Compound  Case  Functional  Remark  Result
(CH3)2NNH2* → N(CH3)2* + NH2* on CH2CHCHCH2-precovered Ru(0001) (2.0 CH2CHCHCH2/nm²)  cell cross-section 1.02 nm^2  rev-vdW-DF2  this method missed its lab check on clean surfaces' barriers  transition-state energy relative to the adsorbed reactant 0.28 eV; ETS(covered) − ETS(clean), both relative to the gas phase 0.55 eV
reaction Rh(CH2CHCHCH2)(Cp)* → Rh(CH2CHCCH2)(Cp)* + H* on Rh(111) precovered with 5.7 NH per nm²  cell cross-section 1.57 nm^2  RPBE//rev-vdW-DF2  an adsorbate's ring lies on the surface, and has nearly left its metal; an adsorbed state may be short-lived; the reactant is unbound in this method, so this means little  transition-state energy relative to the adsorbed reactant 1.53 eV
decomposition of adsorbed Ir(CH2CHCH2)2 to adsorbed Ir(CH2CHCH2) and adsorbed CH2CHCH2 on the Ir(100) surface  -  r2SCAN+rVV10//rev-vdW-DF2  the same calculation in rev-vdW-DF2 missed its lab check; close to its periodic image, so may depend on the cell's size; an earlier saddle may be higher  transition-state energy relative to the adsorbed reactant 0.22 eV
reaction Ni(iPr-amd)2* → Ni(CH3CH(CH2)NC(CH3)NCH(CH3)CH3)(iPr-amd)* + H* on Al/Ni-terminated NiAl(110) precovered with 12.2 Al per nm²  1.64 nm² cell, iPr-amd: N,N'-diisopropylacetamidinate  rev-vdW-DF2  this method missed its lab check on clean surfaces' barriers; the surface itself rearranges  transition-state energy relative to the adsorbed reactant 1.25 eV
the reaction CH2C(CH2)NH* → CH2C(CH2)N* + H* on Ni/Si-terminated NiSi(010) (axes b < a < c)  -  r2SCAN+rVV10//rev-vdW-DF2  the same calculation in rev-vdW-DF2 missed its lab check  transition-state energy relative to the adsorbed reactant 1.25 eV
the reaction MoH2Cp2* → MoHCp2* + H* on Mo(321) precovered with 6.6 CO per nm²  1.67 nm² cell  rev-vdW-DF2  this method missed its lab check on clean surfaces' barriers; an adsorbate's ring lies on the surface, and has nearly left its metal  transition-state energy relative to the adsorbed reactant 0.38 eV
surface step CHCHCHCHCHCCHCH* → CHCHCCHCH* + CHCHCH* on aluminum/copper-terminated η2-CuAl(001), cell axes b < c < a  -  optB88-vdW//rev-vdW-DF2  the same calculation in rev-vdW-DF2 missed its lab check; the surface itself rearranges  transition-state energy relative to the adsorbed reactant 1.14 eV